DFT results

* Mn7In2O6 [C2/m]: vdW-DF-C09 (remark: doubtful: it includes the strain energy of another functional's geometry) energy of formation -1.00 eV per atom